DFT results

interfacial Ge migration in Si(110)/SiO₂ at ε = -0.1% (model A, O–Si⁴⁺–O path around site 28, θ(Si–O–Si) = 143° and 150°) by PET-MAD (a learned potential) => formation energy relative to the atom in crystalline Si 3.84 eV, migration barrier 1.53 eV
C for Si in the film (site 10, with 4 Ti and 3 Si as neighbours) at a contact of amorphous Ti0.50Si0.50 on Si, wide sample 10 by a tunnelling model on r2SCAN (VASP, relaxed) => log10 of the contact resistivity in Ω cm² -9.10